Relaxed structures from a DFT study of an adatom of Cs on free-standing monolayer h-BN

They can include metastable forms and reference structures, such as a clean host or a free molecule. Learned potentials proposed many of the starting structures, and made any amorphous part.

A slab (B81CsN81, charge -1), relaxed in HSE06:
163
Lattice="22.4557 0 0 -11.2278 19.4472 0 0 0 16" pbc="T T F"
Cs 10.087 18.594 5.053
B 7.483 0 10.703
B 9.98 0 10.682
B 12.477 -0.001 10.707
N 7.485 1.441 10.713
N 9.98 1.441 10.689
N 12.476 1.44 10.706
B 8.732 2.161 10.711
B 11.229 2.16 10.704
B 13.725 2.16 10.735
N 8.732 3.602 10.736
N 11.228 3.602 10.723
N 13.724 3.601 10.739
B 9.98 4.322 10.746
B 12.476 4.321 10.742
B -3.743 10.804 10.749
N -3.743 12.245 10.728
N -1.247 12.245 10.732
B -4.991 12.965 10.741
B -2.495 12.965 10.718
B 0.001 12.965 10.743
N -4.991 14.405 10.728
N -2.495 14.405 10.697
N 0 14.405 10.718
B -3.744 15.126 10.705
B -1.247 15.125 10.698
B 1.249 15.126 10.74
N -3.743 16.566 10.693
N -1.247 16.566 10.68
N 1.248 16.566 10.72
B -4.992 17.286 10.724
B -2.496 17.286 10.682
B 0.001 17.286 10.693
N -4.991 18.727 10.723
N -2.495 18.727 10.678
N 0 18.727 10.684
N 2.496 18.727 10.736
B 4.987 -0.001 10.77
B 14.973 -0.001 10.774
N 4.99 1.44 10.777
N 14.971 1.44 10.762
N 17.466 1.441 10.84
B 3.74 2.159 10.82
B 6.235 2.16 10.755
B 16.221 2.159 10.796
N 3.742 3.601 10.826
N 6.237 3.601 10.776
N 16.219 3.601 10.785
N 18.713 3.601 10.838
B -2.494 4.32 10.847
B 2.493 4.32 10.849
B 4.988 4.321 10.813
B 7.484 4.321 10.773
B 14.972 4.321 10.765
B 17.468 4.32 10.806
N -2.495 5.762 10.822
N 0 5.763 10.844
N 2.495 5.762 10.847
N 4.99 5.762 10.832
N 7.485 5.762 10.806
N 9.98 5.762 10.78
N 12.476 5.762 10.765
N 14.971 5.762 10.769
N 17.466 5.762 10.792
B -3.742 6.481 10.8
B -1.247 6.481 10.826
B 1.247 6.481 10.844
B 3.742 6.482 10.847
B 6.237 6.482 10.835
B 8.733 6.483 10.813
B 11.228 6.483 10.79
B 13.724 6.482 10.776
B 16.219 6.482 10.78
N -3.742 7.923 10.781
N -1.247 7.923 10.802
N 1.247 7.923 10.831
N 8.733 7.923 10.849
N 11.228 7.923 10.822
N 13.723 7.923 10.793
N 16.218 7.923 10.777
B -4.99 8.643 10.774
B -2.495 8.643 10.782
B 0 8.643 10.809
B 2.495 8.643 10.842
B 12.476 8.644 10.822
B 14.971 8.644 10.79
N -4.99 10.084 10.76
N -2.495 10.084 10.757
N 0 10.084 10.786
N 2.495 10.084 10.832
N 12.476 10.084 10.844
N 14.971 10.084 10.795
B -6.238 10.805 10.775
B -1.247 10.804 10.759
B 1.248 10.804 10.801
B 13.723 10.806 10.827
N -6.238 12.245 10.769
N 1.248 12.245 10.778
N 3.742 12.245 10.844
N 13.723 12.245 10.836
B -7.486 12.966 10.804
B 2.496 12.965 10.804
N -7.485 14.406 10.804
N 2.495 14.405 10.783
B -6.24 15.126 10.764
B 3.744 15.126 10.817
N -6.238 16.566 10.76
N 3.743 16.566 10.799
B -7.488 17.287 10.809
B 2.497 17.286 10.752
B 4.993 17.287 10.838
N -7.485 18.727 10.811
N 4.99 18.727 10.822
B -0.001 -0.001 10.919
B 2.492 -0.001 10.857
B 17.469 -0.001 10.858
B 19.962 -0.001 10.919
N 0 1.441 10.909
N 2.495 1.441 10.855
N 19.96 1.441 10.903
B -1.247 2.159 10.896
B 1.245 2.159 10.878
B 18.715 2.159 10.862
N -1.248 3.602 10.872
N 1.247 3.602 10.866
B -0.001 4.32 10.863
N 3.742 7.923 10.854
N 6.238 7.923 10.862
B 4.99 8.644 10.868
B 7.485 8.644 10.872
B 9.98 8.644 10.854
N 4.99 10.084 10.876
N 7.485 10.084 10.896
N 9.981 10.084 10.884
B 3.743 10.805 10.854
B 6.238 10.805 10.895
B 8.733 10.806 10.904
B 11.228 10.806 10.878
N 6.237 12.245 10.901
N 8.733 12.245 10.921
N 11.228 12.245 10.897
B 4.991 12.966 10.873
B 7.486 12.967 10.919
B 9.981 12.968 10.922
B 12.475 12.968 10.876
N 4.99 14.406 10.863
N 7.485 14.406 10.924
N 9.981 14.406 10.936
N 12.476 14.406 10.888
B -8.734 15.128 10.851
B 6.239 15.128 10.894
B 8.734 15.129 10.938
B 11.228 15.129 10.922
N -8.732 16.566 10.857
N 6.237 16.567 10.888
N 8.733 16.567 10.947
N 11.228 16.566 10.936
B -9.982 17.288 10.899
B 7.487 17.288 10.915
B 9.981 17.288 10.943
N -9.98 18.727 10.903
N 7.485 18.727 10.909
N 9.98 18.727 10.947

A slab (B81CsN81, charge -2, net moment 1 μB), relaxed in r2SCAN+rVV10:
163
Lattice="22.4948 0 0 -11.2474 19.4811 0 0 0 16" pbc="T T F"
Cs 10.119 18.656 5.127
B 7.498 -0.001 10.721
B 9.998 -0.001 10.716
B 12.498 -0.001 10.729
N 4.998 1.443 10.742
N 7.498 1.443 10.71
N 9.998 1.443 10.703
N 12.497 1.443 10.716
B 6.247 2.164 10.723
B 8.748 2.164 10.703
B 11.248 2.164 10.706
B 13.748 2.163 10.729
N 6.248 3.607 10.713
N 8.748 3.607 10.694
N 11.248 3.607 10.695
N 13.747 3.607 10.716
B 4.997 4.329 10.73
B 7.497 4.329 10.702
B 9.998 4.329 10.692
B 12.498 4.328 10.702
B 14.998 4.328 10.731
N 4.998 5.772 10.723
N 7.498 5.772 10.697
N 9.998 5.772 10.687
N 12.497 5.772 10.694
N 14.997 5.772 10.719
B 3.748 6.494 10.741
B 6.247 6.494 10.712
B 8.748 6.494 10.693
B 11.248 6.494 10.691
B 13.748 6.493 10.706
B 16.248 6.493 10.734
N 3.749 7.937 10.738
N 6.248 7.937 10.711
N 8.748 7.937 10.694
N 11.248 7.937 10.69
N 13.747 7.937 10.702
N 16.247 7.937 10.726
B -4.998 8.658 10.741
B 4.998 8.659 10.729
B 7.498 8.659 10.708
B 9.998 8.659 10.698
B 12.498 8.659 10.7
B 14.998 8.658 10.716
N -4.999 10.101 10.738
N 4.999 10.101 10.733
N 7.498 10.102 10.715
N 9.998 10.102 10.706
N 12.497 10.102 10.706
N 14.997 10.101 10.717
B -6.247 10.823 10.731
B 3.748 10.823 10.748
B 6.248 10.824 10.732
B 8.748 10.825 10.722
B 11.248 10.825 10.717
B 13.747 10.824 10.719
N -6.248 12.266 10.733
N -3.749 12.266 10.748
N 6.248 12.266 10.744
N 8.748 12.266 10.741
N 11.247 12.266 10.736
N 13.747 12.266 10.729
B -7.498 12.988 10.739
B -4.998 12.987 10.742
B 12.497 12.99 10.747
N -7.498 14.431 10.749
N -4.999 14.43 10.74
N -2.499 14.43 10.747
B -6.249 15.152 10.748
B -3.749 15.151 10.742
B -1.249 15.151 10.747
N -3.749 16.595 10.733
N -1.25 16.595 10.735
N 1.25 16.595 10.745
B -5 17.316 10.74
B -2.499 17.316 10.73
B 0 17.316 10.736
N -4.999 18.759 10.733
N -2.499 18.759 10.717
N 0 18.759 10.723
N 2.5 18.759 10.744
B -0.002 -0.001 10.85
B 2.496 -0.001 10.804
B 4.997 -0.001 10.752
B 14.999 -0.001 10.762
B 17.499 -0.001 10.811
N 0 1.443 10.846
N 2.499 1.443 10.796
N 14.997 1.443 10.751
N 17.496 1.443 10.803
N 19.995 1.443 10.849
B -1.25 2.162 10.836
B 1.247 2.163 10.813
B 3.746 2.163 10.765
B 16.249 2.163 10.77
B 18.748 2.163 10.816
N -1.25 3.608 10.815
N 1.25 3.608 10.794
N 3.749 3.607 10.751
N 16.247 3.607 10.754
N 18.746 3.608 10.796
B -2.499 4.328 10.798
B -0.001 4.328 10.798
B 2.497 4.328 10.769
B 17.498 4.328 10.769
N -2.499 5.772 10.779
N 0 5.772 10.78
N 2.499 5.772 10.756
N 17.496 5.772 10.752
B -3.748 6.493 10.764
B -1.25 6.494 10.778
B 1.249 6.494 10.768
N -3.749 7.937 10.754
N -1.25 7.937 10.769
N 1.249 7.937 10.762
B -2.499 8.659 10.763
B 0 8.659 10.768
B 2.498 8.659 10.753
N -2.499 10.101 10.76
N 0 10.102 10.767
N 2.499 10.101 10.754
B -3.748 10.823 10.75
B -1.249 10.823 10.764
B 1.249 10.823 10.762
N -1.25 12.266 10.762
N 1.249 12.266 10.762
N 3.749 12.266 10.752
B -2.499 12.987 10.754
B 0 12.987 10.761
B 2.499 12.987 10.759
B 4.998 12.988 10.755
B 7.498 12.99 10.757
B 9.998 12.991 10.756
N 0 14.43 10.754
N 2.499 14.43 10.757
N 4.999 14.431 10.765
N 7.498 14.431 10.781
N 9.998 14.431 10.789
N 12.497 14.431 10.773
B -8.749 15.154 10.773
B 1.25 15.151 10.754
B 3.749 15.152 10.765
B 6.249 15.154 10.784
B 8.749 15.155 10.803
B 11.247 15.155 10.8
N -8.748 16.595 10.792
N -6.249 16.595 10.75
N 3.749 16.595 10.765
N 6.249 16.595 10.801
N 8.748 16.595 10.838
N 11.248 16.595 10.838
B -10 17.318 10.822
B -7.5 17.317 10.774
B 2.5 17.316 10.753
B 5.001 17.317 10.786
B 7.5 17.318 10.827
B 9.998 17.318 10.847
N -9.997 18.759 10.839
N -7.498 18.759 10.776
N 4.999 18.759 10.787
N 7.498 18.76 10.843
B 19.997 -0.001 10.852
N 9.998 18.759 10.873

A slab (B81CsN81, charge +1), relaxed in HSE06:
163
Lattice="22.4557 0 0 -11.2278 19.4472 0 0 0 16" pbc="T T F"
N 4.992 1.431 6.427
N 7.487 1.431 6.396
N 9.981 1.431 6.381
N 12.476 1.431 6.383
N 14.97 1.431 6.401
N 17.465 1.431 6.432
B 3.75 2.156 6.436
B 6.243 2.154 6.405
B 8.736 2.153 6.384
B 11.228 2.152 6.377
B 13.721 2.153 6.387
B 16.214 2.154 6.411
B 18.707 2.156 6.44
N -1.247 3.591 6.449
N 1.249 3.591 6.448
N 3.744 3.592 6.429
N 6.239 3.592 6.402
N 8.734 3.592 6.381
N 11.228 3.592 6.375
N 13.723 3.592 6.384
N 16.218 3.592 6.406
N 18.713 3.592 6.432
B 0.001 4.316 6.443
B 2.499 4.315 6.434
B 4.995 4.314 6.412
B 7.488 4.313 6.389
B 9.982 4.312 6.376
B 12.475 4.312 6.377
B 14.968 4.313 6.392
B 17.462 4.314 6.415
B 19.958 4.315 6.436
N -2.495 5.752 6.431
N 0.001 5.751 6.438
N 2.496 5.752 6.431
N 4.992 5.752 6.412
N 7.486 5.752 6.391
N 9.981 5.752 6.379
N 12.476 5.752 6.379
N 14.97 5.752 6.393
N 17.465 5.752 6.413
B -1.248 6.474 6.433
B 1.249 6.474 6.433
B 3.745 6.474 6.42
B 6.24 6.473 6.401
B 8.734 6.472 6.386
B 11.228 6.472 6.38
B 13.723 6.472 6.386
B 16.217 6.473 6.402
B 18.712 6.474 6.421
N -3.743 7.913 6.421
N -1.247 7.913 6.433
N 1.248 7.912 6.433
N 3.744 7.913 6.423
N 6.239 7.913 6.407
N 8.734 7.913 6.393
N 11.228 7.913 6.388
N 13.723 7.913 6.392
N 16.218 7.913 6.405
B -2.495 8.634 6.426
B 0.001 8.634 6.432
B 2.496 8.634 6.428
B 4.992 8.633 6.416
B 7.486 8.632 6.402
B 9.981 8.63 6.394
B 12.476 8.63 6.393
B 14.971 8.632 6.401
B 17.465 8.633 6.414
N -4.99 10.074 6.417
N -2.495 10.074 6.427
N 0.001 10.074 6.432
N 2.496 10.074 6.429
N 4.991 10.074 6.421
N 7.486 10.073 6.412
N 9.981 10.073 6.407
N 12.476 10.073 6.406
N 14.971 10.073 6.409
B -3.742 10.793 6.421
B -1.247 10.794 6.428
B 1.248 10.794 6.429
B 3.743 10.794 6.425
B 6.238 10.792 6.419
B 8.733 10.79 6.415
B 11.228 10.788 6.413
B 13.724 10.79 6.412
B 16.219 10.792 6.414
N -6.238 12.234 6.421
N -3.743 12.235 6.422
N -1.247 12.235 6.426
N 1.248 12.235 6.428
N 3.744 12.235 6.427
N 6.239 12.234 6.427
N 8.734 12.234 6.431
N 11.228 12.233 6.434
N 13.723 12.234 6.427
B 9.98 12.947 6.44
B 12.477 12.947 6.438
B -4.988 12.953 6.42
B -2.494 12.955 6.42
B 0.001 12.955 6.423
B 2.495 12.955 6.424
B 4.99 12.953 6.427
B 7.484 12.95 6.432
B 14.973 12.95 6.427
N -7.485 14.395 6.439
N -4.99 14.396 6.422
N -2.495 14.396 6.417
N 0.001 14.396 6.417
N 2.496 14.396 6.421
N 4.992 14.396 6.43
N 7.487 14.395 6.445
B -6.234 15.114 6.429
B -3.74 15.116 6.415
B -1.246 15.116 6.412
B 1.248 15.116 6.414
B 3.741 15.116 6.422
B 6.235 15.114 6.436
N -6.237 16.557 6.435
N -3.742 16.557 6.412
N -1.247 16.557 6.404
N 1.248 16.557 6.407
N 3.743 16.557 6.419
N 6.238 16.557 6.443
B -7.477 17.277 6.448
B -4.985 17.278 6.419
B -2.492 17.278 6.402
B 0.001 17.278 6.399
B 2.494 17.278 6.407
B 4.986 17.278 6.426
N -4.989 18.718 6.417
N -2.494 18.718 6.395
N 0.001 18.718 6.391
N 2.495 18.718 6.4
N 4.99 18.718 6.424
B -6.23 19.441 6.43
B -3.738 19.439 6.4
B -1.246 19.439 6.387
B 1.247 19.439 6.389
B 3.739 19.439 6.406
B 6.231 19.441 6.437
B 0.001 -0.001 6.471
N 0.001 1.431 6.476
N 2.497 1.431 6.463
N 19.96 1.431 6.467
B 1.253 2.158 6.457
B 21.204 2.158 6.458
N 9.981 14.395 6.466
N 12.476 14.395 6.463
B 8.73 15.109 6.456
B 11.228 15.104 6.472
B 13.727 15.109 6.452
N -8.732 16.556 6.47
N 8.733 16.556 6.475
N 11.228 16.557 6.515
B -9.972 17.272 6.469
B 7.478 17.277 6.455
B 9.974 17.272 6.471
N -9.98 18.717 6.513
N -7.484 18.718 6.458
N 7.485 18.718 6.464
N 9.982 18.717 6.515
B -8.722 19.443 6.469
B 8.723 19.444 6.473
Cs 11.223 18 9.625

A slab (B81CsN81, net moment 1 μB), relaxed in HSE06:
163
Lattice="22.4557 0 0 -11.2278 19.4472 0 0 0 16" pbc="T T F"
N 0.026 1.436 0.038
N 2.521 1.436 0.037
N 5.016 1.436 0.036
N 7.511 1.436 0.036
N 10.006 1.436 0.037
N 12.501 1.436 0.039
N 14.996 1.436 0.04
N 17.492 1.436 0.04
N 19.987 1.436 0.039
B -1.221 2.156 0.039
B 1.274 2.156 0.037
B 3.769 2.156 0.036
B 6.264 2.156 0.036
B 8.759 2.156 0.037
B 11.254 2.156 0.038
B 13.749 2.157 0.039
B 16.244 2.157 0.04
B 18.739 2.157 0.04
N -1.221 3.597 0.038
N 1.274 3.597 0.037
N 3.769 3.597 0.036
N 6.264 3.597 0.036
N 8.759 3.597 0.037
N 11.254 3.597 0.038
N 13.749 3.597 0.039
N 16.244 3.597 0.039
N 18.739 3.597 0.039
B -2.469 4.317 0.038
B 0.026 4.317 0.037
B 2.521 4.317 0.037
B 5.016 4.317 0.036
B 7.511 4.317 0.037
B 10.006 4.317 0.037
B 12.501 4.317 0.038
B 14.996 4.317 0.039
B 17.492 4.317 0.039
N -2.469 5.758 0.038
N 0.026 5.758 0.037
N 2.521 5.758 0.037
N 5.016 5.758 0.036
N 7.511 5.758 0.037
N 10.006 5.758 0.037
N 12.501 5.758 0.037
N 14.997 5.758 0.038
N 17.492 5.758 0.038
B -3.717 6.478 0.037
B -1.221 6.478 0.037
B 1.274 6.478 0.037
B 3.769 6.478 0.037
B 6.264 6.478 0.037
B 8.759 6.478 0.037
B 11.254 6.478 0.037
B 13.749 6.478 0.037
B 16.244 6.478 0.038
N -3.717 7.918 0.037
N -1.221 7.918 0.037
N 1.274 7.918 0.037
N 3.769 7.918 0.037
N 6.264 7.918 0.037
N 8.759 7.918 0.037
N 11.254 7.918 0.037
N 13.749 7.918 0.037
N 16.244 7.918 0.037
B -4.964 8.639 0.036
B -2.469 8.639 0.037
B 0.026 8.639 0.037
B 2.521 8.639 0.037
B 5.016 8.639 0.037
B 7.511 8.639 0.037
B 10.006 8.639 0.037
B 12.501 8.639 0.037
B 14.997 8.639 0.036
N -4.964 10.079 0.036
N -2.469 10.079 0.036
N 0.026 10.079 0.037
N 2.521 10.079 0.037
N 5.016 10.079 0.038
N 7.511 10.079 0.038
N 10.006 10.079 0.037
N 12.501 10.079 0.036
N 14.997 10.079 0.036
B -6.212 10.8 0.036
B -3.717 10.8 0.036
B -1.221 10.799 0.036
B 1.274 10.799 0.037
B 3.769 10.799 0.038
B 6.264 10.799 0.038
B 8.759 10.799 0.038
B 11.254 10.8 0.037
B 13.749 10.8 0.036
N -6.212 12.24 0.035
N -3.717 12.24 0.036
N -1.221 12.24 0.036
N 1.274 12.24 0.038
N 3.769 12.24 0.039
N 6.264 12.24 0.039
N 8.759 12.24 0.038
N 11.254 12.24 0.037
N 13.749 12.24 0.036
B -7.459 12.96 0.035
B -4.964 12.96 0.035
B -2.469 12.96 0.036
B 0.026 12.96 0.037
B 2.521 12.96 0.038
B 5.016 12.96 0.039
B 7.511 12.96 0.039
B 10.006 12.96 0.038
B 12.501 12.96 0.036
N -7.459 14.401 0.035
N -4.964 14.401 0.035
N -2.469 14.401 0.036
N 0.026 14.401 0.037
N 2.521 14.401 0.039
N 5.016 14.401 0.04
N 7.511 14.401 0.039
N 10.006 14.401 0.038
N 12.501 14.401 0.036
B -8.707 15.121 0.036
B -6.212 15.121 0.035
B -3.717 15.121 0.036
B -1.221 15.121 0.037
B 1.274 15.121 0.038
B 3.769 15.121 0.04
B 6.264 15.121 0.04
B 8.759 15.121 0.039
B 11.254 15.121 0.037
N -8.707 16.562 0.036
N -6.212 16.562 0.035
N -3.717 16.562 0.036
N -1.221 16.562 0.037
N 1.274 16.562 0.038
N 3.769 16.562 0.04
N 6.264 16.562 0.04
N 8.759 16.562 0.039
N 11.254 16.562 0.038
B -9.954 17.282 0.037
B -7.459 17.282 0.036
B -4.964 17.282 0.036
B -2.469 17.282 0.036
B 0.026 17.282 0.038
B 2.521 17.282 0.039
B 5.016 17.281 0.04
B 7.512 17.282 0.04
B 10.006 17.282 0.039
N -9.954 18.722 0.037
N -7.459 18.722 0.036
N -4.964 18.722 0.036
N -2.469 18.722 0.037
N 0.026 18.723 0.038
N 2.521 18.722 0.04
N 5.016 18.722 0.042
N 7.511 18.722 0.04
N 10.006 18.722 0.039
B -11.202 19.443 0.038
B -8.707 19.443 0.037
B -6.212 19.443 0.036
B -3.717 19.443 0.036
B -1.222 19.443 0.037
B 1.273 19.443 0.039
B 3.768 19.443 0.039
B 6.264 19.443 0.04
B 8.759 19.443 0.04
Cs 4.502 18.731 4.98

A slab (B81CsN81, charge +1), relaxed in rev-vdW-DF2:
163
Lattice="22.5838 0 0 -11.2919 19.5581 0 0 0 16" pbc="T T F"
B 5.023 0.002 6.444
B 7.529 0.001 6.427
B 10.036 0.001 6.428
B 12.542 0.002 6.446
N 5.019 1.449 6.442
N 7.528 1.449 6.426
N 10.037 1.449 6.427
N 12.546 1.449 6.444
B 3.769 2.176 6.45
B 6.276 2.175 6.43
B 8.783 2.174 6.423
B 11.289 2.175 6.431
N 3.765 3.622 6.443
N 6.274 3.622 6.427
N 8.783 3.622 6.421
N 11.291 3.622 6.428
N 13.8 3.622 6.445
B 2.513 4.349 6.445
B 5.021 4.348 6.43
B 7.529 4.347 6.421
B 10.036 4.347 6.422
B 12.544 4.348 6.432
B 15.052 4.349 6.447
N -2.509 5.794 6.447
N 0.001 5.795 6.444
N 2.51 5.795 6.436
N 5.019 5.795 6.427
N 7.528 5.795 6.421
N 10.037 5.795 6.422
N 12.546 5.795 6.428
N 15.055 5.795 6.437
N 17.565 5.795 6.445
B -3.765 6.521 6.438
B -1.254 6.521 6.438
B 1.257 6.521 6.434
B 3.766 6.52 6.428
B 6.274 6.519 6.423
B 8.783 6.518 6.422
B 11.291 6.519 6.424
B 13.799 6.52 6.429
B 16.309 6.521 6.435
N -3.764 7.967 6.426
N -1.254 7.967 6.426
N 1.255 7.968 6.426
N 3.765 7.968 6.426
N 6.274 7.968 6.427
N 8.783 7.967 6.428
N 11.292 7.968 6.427
N 13.801 7.968 6.427
N 16.31 7.968 6.427
B -5.019 8.693 6.422
B -2.509 8.693 6.421
B 0.001 8.693 6.422
B 2.51 8.692 6.425
B 5.019 8.691 6.428
B 7.528 8.689 6.431
B 10.037 8.689 6.431
B 12.546 8.691 6.428
B 15.055 8.692 6.425
N -5.019 10.141 6.418
N -2.509 10.141 6.416
N 0.001 10.141 6.419
N 2.51 10.141 6.427
N 5.019 10.141 6.436
N 7.528 10.14 6.444
N 10.037 10.14 6.443
N 12.546 10.141 6.436
N 15.055 10.141 6.426
B -6.273 10.865 6.422
B -3.764 10.866 6.415
B -1.255 10.866 6.415
B 1.255 10.865 6.422
B 3.764 10.863 6.434
B 6.273 10.861 6.446
B 11.292 10.861 6.445
B 13.801 10.863 6.433
N -6.274 12.315 6.425
N -3.764 12.315 6.415
N -1.254 12.315 6.416
N 1.255 12.315 6.426
N 3.765 12.314 6.444
N 13.8 12.314 6.443
B -7.527 13.037 6.436
B -5.018 13.038 6.42
B -2.509 13.039 6.415
B -0.001 13.038 6.421
B 2.508 13.037 6.438
N -7.529 14.488 6.445
N -5.019 14.488 6.425
N -2.509 14.488 6.418
N 0.001 14.488 6.426
N 2.51 14.488 6.447
B -6.271 15.212 6.435
B -3.763 15.212 6.421
B -1.255 15.212 6.422
B 1.253 15.212 6.437
N -6.273 16.661 6.442
N -3.764 16.661 6.425
N -1.255 16.661 6.426
N 1.255 16.661 6.444
B -5.016 17.386 6.432
B -2.509 17.386 6.424
B -0.002 17.386 6.434
N -5.018 18.835 6.434
N -2.509 18.834 6.425
N 0 18.835 6.436
B 0.011 0.006 6.502
B 2.517 0.004 6.474
B 15.048 0.004 6.477
B 17.554 0.006 6.506
B 20.074 0.009 6.494
N 0.001 1.449 6.5
N 2.511 1.45 6.471
N 15.055 1.45 6.474
N 17.564 1.449 6.502
N 20.075 1.449 6.507
B -1.25 2.18 6.489
B 1.262 2.178 6.475
B 13.796 2.176 6.452
B 16.303 2.178 6.478
B 18.815 2.18 6.49
N -1.254 3.622 6.475
N 1.256 3.622 6.462
N 16.309 3.622 6.464
N 18.819 3.622 6.476
B -2.509 4.35 6.463
B 0.004 4.35 6.458
B 17.562 4.35 6.46
B 8.783 10.86 6.451
N 6.274 12.313 6.463
N 8.783 12.313 6.472
N 11.292 12.313 6.462
B 5.017 13.034 6.459
B 7.527 13.03 6.476
B 10.038 13.03 6.475
B 12.548 13.034 6.457
N 5.019 14.487 6.475
N 7.528 14.486 6.5
N 10.037 14.486 6.499
N 12.546 14.487 6.472
B -8.779 15.21 6.46
B 3.76 15.21 6.463
B 6.269 15.204 6.489
B 8.783 15.199 6.503
B 11.296 15.204 6.486
N -8.783 16.661 6.472
N 3.764 16.661 6.475
N 6.273 16.661 6.507
N 8.783 16.661 6.535
N 11.292 16.661 6.504
B -10.028 17.385 6.486
B -7.523 17.386 6.456
B 2.504 17.386 6.459
B 5.01 17.385 6.49
B 7.52 17.381 6.495
B 10.045 17.38 6.491
N -10.036 18.835 6.498
N -7.527 18.835 6.46
N 2.509 18.835 6.464
N 5.018 18.835 6.502
N 7.529 18.833 6.538
N 10.037 18.833 6.535
Cs 8.815 18.096 9.585

A slab (B81CsN81, net moment 1 μB), relaxed in rev-vdW-DF2:
163
Lattice="22.5838 0 0 -11.2919 19.5581 0 0 0 16" pbc="T T F"
B 0.003 -0.001 6.236
B 20.071 -0.001 6.237
B -1.255 2.177 6.238
B 2.511 0.001 6.281
B 5.019 0.001 6.319
B 7.528 0.001 6.343
B 10.037 0.001 6.35
B 12.546 0.001 6.341
B 15.055 0.001 6.316
B 17.563 0.001 6.279
N -0.001 1.449 6.25
N 2.509 1.45 6.281
N 5.018 1.45 6.32
N 7.528 1.449 6.344
N 12.546 1.449 6.34
N 15.056 1.45 6.314
N 17.565 1.45 6.276
N 20.075 1.449 6.25
B 1.258 2.176 6.27
B 3.765 2.174 6.305
B 6.273 2.174 6.335
B 8.782 2.174 6.35
B 11.292 2.174 6.348
B 13.801 2.174 6.33
B 16.309 2.175 6.298
B 18.816 2.176 6.266
N -1.255 3.622 6.26
N 1.255 3.622 6.28
N 3.764 3.623 6.314
N 6.273 3.623 6.34
N 13.801 3.623 6.333
N 16.31 3.623 6.306
N 18.819 3.622 6.274
B -2.511 4.348 6.276
B 0.001 4.348 6.279
B 2.51 4.348 6.304
B 5.019 4.347 6.332
B 7.528 4.347 6.35
B 12.546 4.347 6.345
B 15.055 4.347 6.325
B 17.564 4.348 6.297
N -2.51 5.795 6.297
N 0 5.795 6.3
N 2.509 5.795 6.318
N 5.018 5.796 6.34
N 12.546 5.796 6.35
N 15.055 5.796 6.333
N 17.565 5.795 6.311
B -3.765 6.52 6.313
B -1.255 6.52 6.308
B 1.255 6.52 6.318
B 3.764 6.52 6.335
B 13.801 6.52 6.345
B 16.31 6.52 6.328
N -3.764 7.968 6.329
N -1.255 7.968 6.326
N 1.254 7.968 6.333
N 3.764 7.969 6.345
N 16.31 7.969 6.339
B -5.019 8.693 6.338
B -2.51 8.693 6.333
B 0 8.693 6.335
B 2.509 8.693 6.343
B 15.056 8.693 6.347
N -5.019 10.142 6.347
N -2.51 10.141 6.345
N 0 10.141 6.346
B -6.273 10.866 6.349
B -3.764 10.866 6.348
B -1.255 10.866 6.349
N -6.274 12.315 6.349
N 6.273 12.315 6.349
N 8.782 12.315 6.345
N 11.292 12.315 6.344
N 13.801 12.315 6.346
B -7.528 13.039 6.344
B 5.018 13.039 6.347
B 7.528 13.039 6.341
B 10.037 13.039 6.337
B 12.546 13.039 6.338
N -7.528 14.488 6.336
N -5.019 14.488 6.348
N 2.509 14.488 6.349
N 5.019 14.488 6.338
N 7.528 14.488 6.326
N 10.037 14.488 6.32
N 12.546 14.488 6.324
B -8.783 15.212 6.322
B -6.274 15.213 6.338
B 3.764 15.213 6.34
B 6.273 15.212 6.324
B 8.782 15.211 6.312
B 11.292 15.211 6.311
N -8.783 16.661 6.305
N -6.274 16.662 6.33
N -3.765 16.661 6.348
N 1.255 16.661 6.347
N 3.764 16.662 6.33
N 6.274 16.662 6.306
N 8.783 16.661 6.287
N 11.291 16.661 6.287
B -10.037 17.384 6.283
B -7.528 17.386 6.313
B -5.019 17.386 6.338
B 2.509 17.386 6.337
B 5.019 17.386 6.313
B 7.527 17.384 6.284
B 10.037 17.382 6.274
N -10.038 18.835 6.261
N -7.529 18.835 6.303
N -5.019 18.835 6.334
N -2.51 18.834 6.349
N 0 18.834 6.348
N 2.509 18.835 6.332
N 5.019 18.835 6.301
N 7.528 18.835 6.262
N 10.037 18.835 6.251
N 10.037 1.449 6.35
N 8.782 3.622 6.353
N 11.292 3.623 6.35
B 10.037 4.347 6.354
N 7.528 5.796 6.354
N 10.037 5.796 6.358
B 6.273 6.52 6.351
B 8.782 6.52 6.358
B 11.292 6.52 6.356
N 6.273 7.969 6.355
N 8.782 7.969 6.36
N 11.292 7.969 6.358
N 13.801 7.969 6.35
B 5.018 8.693 6.352
B 7.528 8.693 6.358
B 10.037 8.693 6.359
B 12.546 8.693 6.355
N 2.509 10.142 6.351
N 5.018 10.142 6.355
N 7.528 10.142 6.357
N 10.037 10.142 6.357
N 12.546 10.142 6.354
N 15.056 10.142 6.35
B 1.254 10.866 6.351
B 3.764 10.866 6.353
B 6.273 10.866 6.354
B 8.782 10.866 6.354
B 11.292 10.866 6.352
B 13.801 10.866 6.351
N -3.764 12.315 6.353
N -1.255 12.315 6.354
N 1.255 12.315 6.354
N 3.764 12.315 6.352
B -5.019 13.039 6.35
B -2.51 13.039 6.354
B 0 13.039 6.355
B 2.509 13.039 6.353
N -2.51 14.488 6.355
N 0 14.488 6.355
B -3.764 15.213 6.351
B -1.255 15.212 6.355
B 1.255 15.213 6.351
N -1.255 16.661 6.354
B -2.51 17.386 6.351
B 0 17.386 6.35
Cs 21.354 0.658 9.764
